1. orthorhombic W2TiMoSi4 in #25: r²SCAN+SOC electronic DOS in a window of about ±0.4 eV centered on the Fermi energy 0.461 states/eV per atom
2. hexagonal Ru2Co3Cu5 in #187, Pt_Ru defect, with 16.7% platinum: PBEsol electronic DOS in a window of about ±0.4 eV centered on the Fermi energy 0.827 states/eV per atom, spin polarisation near the Fermi level -13.68 %, M_tot per cell 11.48 μ_B, maximum spin magnetic moment on a single atom 1.510 μ_B
3. hexagonal Sr5Ga5Bi in #187: r2SCAN electronic DOS in a window of about ±0.4 eV centered on the Fermi energy 0.256 states/eV per atom
4. cubic Sc3ZrO in #221, neutral Sc_i defect, 35-atom supercell: HSE06 electronic DOS in a window of about ±0.4 eV centered on the Fermi energy 0.849 states/eV per atom
5. VO2(R): WC electronic DOS in a window of about ±0.4 eV centered on the Fermi energy 0.558 states/eV per atom, spin polarisation near the Fermi level 75.91 %, maximum spin magnetic moment on a single atom 0.905 μ_B
6. tetragonal Ca2MgCu4Si3 in #115, Bi_Si defect (4-fold site), 1/12 substitution: HSEsol electronic DOS in a window of about ±0.4 eV centered on the Fermi energy 0.314 states/eV per atom
7. tetragonal YPt3As in #107, Ag_Pt defect (8-fold site), 1/15 substitution: HSE06 electronic DOS in a window of about ±0.4 eV centered on the Fermi energy 0.363 states/eV per atom
8. trigonal Cs2NaVI6 in #164: r²SCAN+D3(BJ)-ATM (remark: doubtful: the run may have ended in a false, metastable or unconverged electronic or spin state) electronic DOS in a window of about ±0.4 eV centered on the Fermi energy 0.391 states/eV per atom, spin polarisation near the Fermi level 86.94 %, maximum spin magnetic moment on a single atom 2.128 μ_B
9. hexagonal Mo3Ru5 in #187, Fe_Mo defect (site 2 of 2), with 16.7% iron: HSEsol electronic DOS in a window of about ±0.4 eV centered on the Fermi energy 0.680 states/eV per atom
10. cubic TiNbMo2 in #216: LDA electronic DOS in a window of about ±0.4 eV centered on the Fermi energy 1.136 states/eV per atom
11. orthorhombic Ta4Mo3Ir in #47: r²SCAN+SOC (remark: doubtful: the average over energy may be far from the value at the Fermi level itself, and can even change the other way) electronic DOS in a window of about ±0.4 eV centered on the Fermi energy 0.513 states/eV per atom
12. cubic Sc4Ru7Ge6 in #229, Bi_Ge defect, 1/12 substitution: r2SCAN electronic DOS in a window of about ±0.4 eV centered on the Fermi energy 0.706 states/eV per atom
13. hexagonal Ca2Zn3Al in #194, Au_Zn defect, 1/18 substitution: PBEsol electronic DOS in a window of about ±0.4 eV centered on the Fermi energy 0.418 states/eV per atom
14. Ti3Rh6FeCo2 in C2/m: BLYP (remark: not the ground state) electronic DOS in a window of about ±0.4 eV centered on the Fermi energy 1.041 states/eV per atom, spin polarisation near the Fermi level -8.60 %, maximum spin magnetic moment on a single atom 2.359 μ_B
15. trigonal HfTiP in #157, neutral V_Ti defect, 27-atom supercell: EV93 electronic DOS in a window of about ±0.4 eV centered on the Fermi energy 0.575 states/eV per atom
16. cubic Au7Zn in #225, Ag_Zn defect, 1/4 substitution: HSE06 electronic DOS in a window of about ±0.4 eV centered on the Fermi energy 0.254 states/eV per atom